Crystal, Symmetry, Case, Functional, Remark, Axial ⁹¹Zr hyperfine coupling b (A∥ = a + 2b) [MHz]
baddeleyite (zirconia), -, "strontium dopant on a zirconium site, charge -1, spin 1/2, about C1 symmetry, nucleus: Zr with 7 O at 2.03 to 2.44 Å, 2.04 Å from the atom with the most spin", DD-PBE0 on HSE06 geometries, this charge is never the stable one; the isotropic part lacks core polarization, 0.75
HZO, "Pc, #7", "fluorine dopant on an oxygen site complexed with a fluorine dopant on an oxygen site, polar orthorhombic phase, Hf and Zr in alternate (001) planes, charge -1, spin 1/2, on the O site with 1 Hf and 2 Zr at a mean 2.11 Å and the O site with 1 Hf and 2 Zr at a mean 2.11 Å, about C1 symmetry, nucleus: Zr with 5 O at 2.17 to 2.80 Å and 2 F at 2.20 to 2.32 Å, with the most spin", hybrid DFT (HSE06), "hardly checked against measurements for such a metal; this charge is never the stable one; the orbital term is left out, and may be large; the isotropic part lacks core polarization", -13.2
zirconium silicate, "I41/amd, #141", "oxygen–silicon divacancy, charge -1, spin 1/2, about C1 symmetry, nucleus: Zr with 8 O at 2.00 to 2.40 Å, 2.15 Å from the atom with the most spin", hybrid DFT (HSE06), this charge is never the stable one; the isotropic part lacks core polarization, -1.99
monoclinic HfO2, P21/c, "Mg on Hf's site next to Zr on Hf's site, charge -1, spin 1/2, about C1 symmetry, nucleus: Zr with 7 O at 1.97 to 2.32 Å, part of the defect, 4.33 Å from the atom with the most spin", r²SCAN on HSE06 geometries, this charge is never the stable one; the isotropic part lacks core polarization; in a test radical the isotropic part was over 25% off the all-electron value, -0.28